Computed values

Task: estimate the vdW-DF-C09 result for a sheet of CrOCl (Pmmn) (2 layers).
Answer: CBM depth below vacuum 5.0 eV

Q: What does hybrid DFT (HSE06) give for a (110)-oriented film of gallium phosphide (about 8 Å thick, with Sb for the outermost P)?
A: The CBM depth below vacuum is 3.7 eV.

Q: What does DFT (LDA) give for the (11-20) surface of Cd2STe (R3m) (4.4 Å film)?
A: The CBM depth below vacuum is 3.7 eV.

Task: estimate the DFT (r2SCAN) result for a (0 0 1) slab of MgHf<sub>2</sub>O<sub>5</sub> (Cmcm) (10.4 Å film).
Answer: CBM depth below vacuum 1.5 eV

Task: estimate the SCAN result for a sheet of In2AlGaSe2Te2.
Answer: CBM depth below vacuum 4.5 eV

Q: What does r2SCAN+rVV10 give for the (110) surface of zinc-blende GaBi (F-43m) (4.5 Å film)?
A: The CBM depth below vacuum is 3.8 eV.

Q: What does HSEsol give for a 2D sheet of indium(III) bromide?
A: The CBM depth below vacuum is 3.9 eV.

Q: What does DFT (LDA) give for a (1 0 0) slab of CsAg<sub>3</sub>S<sub>2</sub> (C2/m) (7.3 Å film)?
A: The CBM depth below vacuum is 3.3 eV.

Q: What does HSE06@PBE give for a (1 1 0) slab of Si<sub>3</sub>C<sub>2</sub>Ge (C222<sub>1</sub>) (4.5 Å film) (remark: doubtful: the step to a band edge, which was taken from another method's bands, may not hold here)?
A: The CBM depth below vacuum is 4.2 eV.

Q: What does rSCAN give for a (1 1 0) slab of cubic aluminum antimonide (15.4 Å film)?
A: The CBM depth below vacuum is 4.3 eV.
When it is measured, the electron affinity is 3.65 eV (single crystal, (110) face, photoelectric threshold minus gap).

Task: estimate the HSE06@PBE result for a (111) film of Na2S (about 11 Å thick).
Answer: CBM depth below vacuum 1.4 eV

Q: What does DFT-PBEsol give for a (0 0 1) slab of LuGaO<sub>3</sub> (C2/m) (6.0 Å film)?
A: The CBM depth below vacuum is 4.4 eV.

Task: estimate the hybrid DFT (HSE06) result for Te substituting for Br in a sheet of AuBr (5.56% Te) (remark: doubtful: the cells may differ in a second way, such as a distortion that only some of them made, so their differences needn't come from the stated change).
Answer: CBM depth below vacuum 5.1 eV

Q: What does r2SCAN+rVV10 give for a 2D sheet of Ge<sub>2</sub>Sb<sub>2</sub>Se<sub>5</sub> (P-3m1) (1 layer)?
A: The CBM depth below vacuum is 4.6 eV.

Q: What does PW91 give for a (1 1 1) slab of vacancy-ordered double perovskite rubidium hexabromostannate (18.4 Å film)?
A: The CBM depth below vacuum is 4.9 eV.

Q: What does HSE03 give for a (1 1 0) slab of c-boron nitride (7.7 Å film)?
A: The CBM depth below vacuum is 3.8 eV.
Experiment gives BN (cubic, F-43m) an electron affinity of -0.3 eV.